- SnNb3Se6 (tin niobium selenide) in P6322: DFT (r2SCAN) Sn 5s partial density of states at the Fermi level per eV per Sn atom 0.022, Sn 5p partial density of states at the Fermi level per eV per Sn atom 0.10, Nb 4d partial density of states at the Fermi level per eV per Nb atom 0.91, Se 4p partial density of states at the Fermi level per eV per Se atom 0.090
- NdNi2Al3 intermetallic in P6/mmm: DFT (r2SCAN) Nd 5d partial density of states at the Fermi level per eV per Nd atom 0.64, Ni 3d partial density of states at the Fermi level per eV per Ni atom 0.63, Al 3p partial density of states at the Fermi level per eV per Al atom 0.40
- Ca2ScPt4Al3 intermetallic in P-4m2: DFT (r2SCAN) Ca 3d partial density of states at the Fermi level per eV per Ca atom 0.37, Sc 3d partial density of states at the Fermi level per eV per Sc atom 0.70, Pt 5d partial density of states at the Fermi level per eV per Pt atom 0.36, Al 3p partial density of states at the Fermi level per eV per Al atom 0.51
- RbSrPu2I8 (rubidium strontium plutonium iodide) in P2/m: r²SCAN+U Sr 4d partial density of states at the Fermi level per eV per Sr atom 0.011, Pu 6d partial density of states at the Fermi level per eV per Pu atom 0.015, Pu 5f partial density of states at the Fermi level per eV per Pu atom 2.97, I 5p partial density of states at the Fermi level per eV per I atom 0.029